orthorhombic FeTi (space group Cmmm), with the lattice vectors of MnFe | r2SCAN (remark: doubtful: it relaxed to a cell whose proportions differ from the given one's by over 8%) | lowest optical phonon at the zone centre (negative if imaginary) 129.0 cm⁻¹
rhombohedral Sc2AsS (space group R-3m) | PBEsol | lowest optical phonon at the zone centre (negative if imaginary) 190.8 cm⁻¹ | resistivity from phonons at 300 K (in the basal plane) 19.10 μΩ cm | resistivity from phonons at 300 K (along c) 17.16 μΩ cm | electron-phonon coupling constant λ 0.325 | electrons' mean free path at 300 K 7.779 nm
stannite CdCu2GeSe4 (space group I-42m), biaxial ε∥ = -3.6%, (001) plane | AM05 | lowest optical phonon at the zone centre (negative if imaginary) 38.96 cm⁻¹
rhombohedral Ca4N2ClI (space group R-3m), biaxial ε∥ = +2.4%, (11-20) plane | PBEsol | lowest optical phonon at the zone centre (negative if imaginary) 55.95 cm⁻¹